DFT results

BaTi5O11 in P21/c by LDA => formation energy per atom -3.4 eV atom⁻¹
orthorhombic YF3 in Pnma by r2SCAN => formation energy per atom -4.5 eV atom⁻¹; vs expt.: formation enthalpy -4.452 eV/atom (orthorhombic, 298 K)
haydeeite (Cu₃MgO₆H₆Cl₂) by LAK => formation energy per atom -1.3 eV atom⁻¹
SmPd2Al3 in P6/mmm by LAK => formation energy per atom -0.8 eV atom⁻¹